RPBE run on ordered KTa0.5Nb0.5O3 [R3m] finished: electron band mass = 0.63 m_e
DFT-r2SCAN run on LiAlCo4Se8 [F-43m] finished: ΔHf = -0.56 eV atom⁻¹
DFT (LDA) run on ordered Mg0.25Cd0.75S0.5Se0.5 [Amm2] finished: ΔHf = -0.81 eV atom⁻¹
PET-OMat-S (machine-learned potential) run on Ta4OsFe2Ir [R-3m], -3.6% uniaxial strain along [0001], other dimensions held finished: strain energy per atom = 23.84 meV per atom, uniaxial stress (tension positive) = -14.39 GPa
DFT-PBE run on o-HfO2 [Pca2_1] finished: longest O bond length in the first coordination shell = 2.266 Å
LAK run on Sc3V3Bi2 [Amm2], pressurized to 1 GPa (remark: doubtful) finished: average DOS within approximately ±0.2 eV of the Fermi level = 1.025 states/eV per atom
PET-MAD-S 1.6 (machine-learned potential) run on TiHfC2 [P63mc] finished: V/N = 13.0 A^3/atom
DFT (LDA) run on Hf3CN2 [P-3m1] finished: V/N = 11.4 A^3/atom